Computed values

GaCa₂Si₃ (space group P3m1) was studied in GGA-PBEsol, where its logarithmically averaged phonon energy ħω_log equals 12.1 meV, its λL (clean limit) equals 56 nm, its intrinsic coherence length ξ0 equals 59 nm, its superconducting gap variation over the Fermi surface equals 36 % and its twice the first moment of the Eliashberg function α²F(ω) equals 392 meV².
Within GGA-PBEsol, Ag₃Pt (space group Pm-3m) is found to have a logarithmically averaged phonon energy ħω_log of 11.8 meV and a twice the first moment of the Eliashberg function α²F(ω) of 30 meV².
CdMoTi₂ (space group P4/mmm) was studied in GGA-PBEsol, where its logarithmically averaged phonon energy ħω_log equals 18.6 meV, its λL (clean limit) equals 60 nm, its intrinsic coherence length ξ0 equals 385 nm, its superconducting gap variation over the Fermi surface equals 105 %, its twice the first moment of the Eliashberg function α²F(ω) equals 217 meV² and its Jd (clean limit) equals 7 MA/cm².
Within GGA-PBEsol, MoTiHf (space group Imma) is found to have a logarithmically averaged phonon energy ħω_log of 14.6 meV, a λL (clean limit) of 69 nm, an intrinsic coherence length ξ0 of 48 nm, a superconducting gap variation over the Fermi surface of 51 %, a twice the first moment of the Eliashberg function α²F(ω) of 229 meV² and a Jd (clean limit) of 43 MA/cm².
Within GGA-PBEsol, Al₂Zn₂Sr (space group I4/mmm) is found to have a logarithmically averaged phonon energy ħω_log of 17.6 meV and a twice the first moment of the Eliashberg function α²F(ω) of 147 meV².
Within r²SCAN, Tc₂TiSi (space group Fm-3m) is found to have a logarithmically averaged phonon energy ħω_log of 19.9 meV, a defect-free London length λL with the r2SCAN functional of 46 nm, a clean-limit coherence length (r2SCAN) of 61 nm, a relative spread of the superconducting gap Δk across the Fermi surface in r2SCAN of 31 % and a λ⟨ω²⟩ (r2SCAN) of 347 meV².
Within r²SCAN, Al₈CdAg (space group R3m) is found to have a logarithmically averaged phonon energy ħω_log of 22.5 meV, a defect-free London length λL with the r2SCAN functional of 28 nm, a clean-limit coherence length (r2SCAN) of 7878 nm and a λ⟨ω²⟩ (r2SCAN) of 279 meV².
Within GGA-PBEsol, MgRhBi (space group F-43m) is found to have a logarithmically averaged phonon energy ħω_log of 10.1 meV, a λL (clean limit) of 40 nm, an intrinsic coherence length ξ0 of 714 nm and a twice the first moment of the Eliashberg function α²F(ω) of 91 meV².